Calculated properties

When the VS2/GaS monolayer contact is calculated with r²SCAN+rVV10 with HSE06 band edges (remark: this method failed a lab check: a barrier's change between two contacts, against spectra), the barrier height ΦBn is 1.924 eV and the barrier height ΦBp is 1.351 eV.
When hexagonal Nd (0001) grown on rhombohedral Sr3P2O8 (0001) is calculated with r²SCAN+rVV10, the smallest cross-interface atomic separation is 2.57 Å and the interfacial dipole is 3.28 eV.
We ran r²SCAN on HfNi2Ga on top of Cd2SeTe (001) and found that its interface energy per unit area is 0.59 J/m^2.
When the Si/Si1−xGex (x = 0.5625) interface, strained to Si0.4375Ge0.5625 (110) is calculated with HSE06 + spin-orbit coupling, the CBO (Si0.4375Ge0.5625 relative to Si) is 0.343 eV, the VBO (Si relative to Si0.4375Ge0.5625) is -0.317 eV, the calculated bandgap of Si is 0.955 eV and the calculated bandgap of Si0.4375Ge0.5625 is 0.981 eV.
We ran r²SCAN+rVV10 on hexagonal SrAg5 (10-10) grown on tetragonal Bi2O2Se (112) (remark: this method failed a lab check: work of separation) and found that its work of separation is 1.56 J/m^2.
We ran r²SCAN on amorphous Be0.9Si0.1O1.1 on WS2 monolayer (remark: a learned potential made the glass; this method failed its lab check) and found that its ρ (insulator) is 2.351 g/cc and its high-frequency dielectric constant of the insulator is 2.562.
When TiGa3 on SiGe(001) is calculated with r²SCAN with HSE06 band edges (remark: this method failed its lab check), the barrier height ΦBn is 0.50 eV and the barrier height ΦBp is 0.53 eV.
We ran r²SCAN with HSE06 band edges on PdBi2 on top of AlSb (001) (remark: this method failed its lab check) and found that its barrier height ΦBn is 1.03 eV and its barrier height ΦBp is 0.54 eV.